DFT results

Calculations on the scandium copper indium oxide ScCu2InO4 in P-3m1, #164 with r²SCAN yield a heat of formation of -1.96 eV atom⁻¹. Calculations on ordered Cd0.6Hg0.4Te in R3m, #160 with GGA-PBEsol yield a heat of formation of -0.29 eV atom⁻¹. Calculations on the lanthanum nickel arsenide LaNi2As2 in P-3m1, #164 with AM05 yield a heat of formation of -0.74 eV atom⁻¹. Calculations on Al3P2As in I-4m2, #119 with DFT-LDA yield a heat of formation of -0.57 eV atom⁻¹. With OFR2, we obtain for intermetallic Ti2VCu in P4_2/mmc, #131 a heat of formation of -0.02 eV atom⁻¹. With r²SCAN, we obtain for BaSr2MgTe4 in P2/m a heat of formation of -1.71 eV atom⁻¹. With RPA@PBEsol, we obtain for intermetallic MnFe2Pd in I4/mmm, #139 (remark: not the ground state; doubtful: it includes the strain energy of another functional's geometry) a heat of formation of -0.01 eV atom⁻¹. Calculations on intermetallic Ti4TaRu3Al2 in P4mm, #99 with r²SCAN yield a heat of formation of -0.53 eV atom⁻¹. With r²SCAN, we obtain for BaZrAsPO8 in Cm a heat of formation of -2.74 eV atom⁻¹. With HSE, we obtain for the titanium vanadium tungsten nitride TiVW2N4 in Amm2, #38 a heat of formation of -0.96 eV atom⁻¹. With rMS-RPBEl, we obtain for Nb3MoS8 in R3m (remark: doubtful: it includes the strain energy of another functional's geometry) a heat of formation of -0.88 eV atom⁻¹. Calculations on NbWAl in Imma with DFT-LDA (remark: doubtful: it includes the strain energy of another functional's geometry) yield a heat of formation of -0.07 eV atom⁻¹.